PBEsol run on BaSeS (space group Cc) finished: calculated bandgap = 0.9 eV
PBE run on Na2 O1 (space group P63/mmc, #194) finished: calculated bandgap = 1.6 eV
HSE06@PBE run on Lu1 O7 Si2 Y1 (space group C2, #5) finished: calculated bandgap = 6.6 eV
PBEsol run on Mo3 S5 Se3 W1 (space group P3m1, #156), (0001) in-plane biaxial strain of +1.6% finished: calculated bandgap = 0.5 eV
GW (G0W0@PBE) run on ordered AlP0.5As0.5 (space group P-4m2, #115) finished: calculated bandgap = 2.1 eV
HSE06@PBE run on O2 Si1 (space group Ima2, #46) finished: calculated bandgap = 7.4 eV; vs lab value: O2 Si1 (amorphous, fused silica): band gap = 9.0 eV (298 K)
PBE run on RuCo4Cu (space group C2/m), +1.2% uniaxial strain along [100] finished: calculated bandgap = 0.0 eV
PBE run on Ga3AsSb2 (space group Imm2), +1% uniaxial strain along [010] finished: calculated bandgap = 0.0 eV